Calculations on Lu_{Hf}–Cu_{i} in monoclinic HfO2 (charge -1, spin 1/2, about C1 symmetry, nucleus: Hf with 7 O at 2.03 to 2.28 Å, 4.31 Å from the atom with the most spin) with DD-PBE0 on HSE06 geometries (remark: hardly checked against measurements for such a metal; this charge is never the stable one; the orbital term is left out, and may be large; the isotropic part lacks core polarization) yield a Hf-177 isotropic HFCC of 42.0 MHz and an axial part (A∥ − A_iso)/2 of the ¹⁷⁷Hf hyperfine tensor of 1.21 MHz.